DFT results

dissociation of C6F12O into CF3CF2C(O)C(CF3)2 and F in the gas phase, parent molecule: perfluoro(2-methyl-3-pentanone) by B2GP-PLYP-D3(BJ)//ωB97X-D3(BJ) (remark: not checked against measurements) → bond dissociation energy D_0 4.37 eV
gas-phase GeH2(OH) fragmentation yielding GeH2 and OH by ωB97M-V//ωB97X-D3(BJ) (remark: not checked against measurements) → bond dissociation energy D_0 3.08 eV